interstitial O near the interface of amorphous HfO2 on amorphous InGaZn4O7, 1.9 Å into the amorphous HfO2 from interface 1, bonded to 2 Hf + 1 O at charge +2, bonded to 4 Hf at charge -2
functional: HSE06
remark: one site in one model; this method missed its lab check
vertical CTL (+1 → 0) referenced to the VBM of a-InGaZn$_{4}$O$_{7}$: 2.87 eV
relaxation energy after the vertical transition from charge +1 to 0: 1.72 eV
offset ΔQ of the potential energy minima in the configuration coordinate diagram, +1/0: 5.9 amu^½ Å

oxygen interstitial close to the amorphous Al$_{2}$O$_{3}$/amorphous InGaZn$_{4}$O$_{7}$ interface, 7.0 Å into the amorphous InGaZn4O7 from interface 2, bonded to 1 In + 3 Zn at charge +2, bonded to 1 Ga + 2 In + 1 Zn at charge -2
functional: HSE06
remark: one site in one model; a metastable level; the glass itself may hold the carrier; the defect moves or rebonds away from this site; not converged with the cell's size; this method missed its lab check; includes rebonding
vertical CTL (-1 → -2) referenced to the VBM of a-InGaZn$_{4}$O$_{7}$: 2.69 eV
relaxation energy after the vertical transition from charge -1 to -2: 1.77 eV
offset ΔQ of the potential energy minima in the configuration coordinate diagram, -1/-2: 12.3 amu^½ Å